| crystal | case | method | remark | result |
|---|---|---|---|---|
| gas-phase reaction BCl3 + H2O → BCl2(OH) + HCl | - | ωB97M-V//PBE0-D3(BJ) | - | reaction enthalpy at 298 K -58.1 kJ/mol; Gibbs energy of reaction at 298 K and 1 bar -59 kJ/mol; Gibbs energy of reaction at 500 K and 1 bar -60 kJ/mol; Gibbs energy of reaction at 700 K and 1 bar -61 kJ/mol |
| the gas-phase reaction SiPh(OMe)3 + NH3 → Si(NH2)(OMe)3 + C6H6 | - | CCSD(T)//PBE0-D3(BJ) | not checked against measurements | reaction enthalpy at 298 K -56.9 kJ/mol |
| gas-phase protolysis Co(acac)2 + N2H4 → Co(NH2NH)(acac) + Hacac | Hacac: acetylacetone (enol), acac: acetylacetonate | PBE0-D3(BJ)//ωB97X-D3(BJ) | the same calculation in ωB97M-V missed its lab check on transition metals' reaction enthalpies; a ground state's spin is unsure | reaction enthalpy at 298 K 135.4 kJ/mol |
| gas-phase reaction Se(tBu)2 → SeH(tBu) + Me2C=CH2 | - | r2SCAN-D4//PBE0-D3(BJ) | not checked against measurements | reaction enthalpy at 298 K 66.8 kJ/mol |